Computed values

Crystal  Symmetry  Case  Functional  Remark  Result
AgCu2Sn  P21/m  (010) surface, 4.5 Å film  revPBE  -  density of states within about 0.2 eV of the Fermi energy 0.578 states/eV per atom
orthorhombic aluminum niobium oxide AlNbO₄  No. 60  (010) surface plane, 11.3 Å thin film  HSE06 hybrid DFT  -  computed E_g 4.26 eV
monoclinic ZrGeSi₄N₈  No. 6  -  MACE-MPA-0+D3(BJ) (machine-learned potential)  -  largest normal-mode wavenumber at the simulation cell's Brillouin-zone center 945.6 cm-1
trigonal hafnium nickel antimonide Hf₆NiSb₂  No. 157  In_Sb defect, 1-in-6 replacement  GGA-PBE  -  cell parameter a 7.747 angstrom; lattice parameter c 3.608 angstrom; average distance from the dopant site to its 9 nearest neighbors 3.001 angstrom; change in cell volume per atom 0.224 %
monoclinic AlNO₄  No. 4  (100) surface plane, 11.6 Å thin film  r2SCAN meta-GGA  doubtful: it includes the strain energy of another functional's geometry  surface energy γ -0.45 J m-2
hafnium oxide HfO₂  -  (001) film, ~13 Å thick, outermost O replaced by Se  GGA-PBE  -  VBM depth below vacuum 6.21 eV
K4BePAs  R3m  (11-20) surface, 14.2 Å film  HSE06 hybrid DFT  -  VBM depth below vacuum 2.97 eV
orthorhombic iron scandium indium sulfide FeScInS₄  No. 74  -  MS2  doubtful: it includes the strain energy of another functional's geometry  mixing enthalpy with respect to Fd3̄m FeIn₂S₄ and Fd3̄m FeSc₂S₄ 16.72 meV/atom
tetragonal Fe-Pt-Pd compound Fe₂PtPd  No. 123  -  PET-OMat-S (machine-learned potential)  without LO-TO splitting  top zone-centre optical mode 245 cm-1
tetragonal In₂GaPAs₂  No. 119  (100) surface plane, 4.2 Å thin film  GGA-PBE  -  mean distance to the closest neighbouring atom 2.490 angstrom; film thickness t from the outermost nuclear positions 3.415 angstrom; shortest interatomic distance d_min 2.435 angstrom
t-Se  -  As_Se defect, 1-in-27 replacement  GGA-PBE  doubtful: it includes the strain energy of another functional's geometry  ΔE_sub 0.26 eV
BiSbSe2Te  R-3m  sheet, 3 layers  SevenNet-l3i5+D3(BJ) (machine-learned potential)  -  cleaving energy 0.41 J m-2
trigonal indium aluminum antimonide InAl₂Sb₃  No. 156  (112̄0) surface plane, 8.9 Å thin film  SCAN  -  conduction band minimum below the vacuum level 4.00 eV
Cd3Hg3Se2Te4  P3m1  Ag substituting for Cd (next to 3 Se and 1 Te), 1 in 9  GGA-PBEsol  -  cell parameter a 4.483 angstrom; lattice parameter c 22.07 angstrom; average distance from the dopant site to its 4 nearest neighbors 2.677 angstrom; change in cell volume per atom -0.856 %
trigonal strontium magnesium iron hydride SrMg₂FeH₈  No. 164  -  MACE-MPA-0 (machine-learned potential)  -  E_f -0.44 eV/atom
hexagonal VCa₃CAs₂  No. 187  Ta_V defect, 1-in-4 replacement  MACE-MPA-0 (machine-learned potential)  -  ΔE_sub -0.66 eV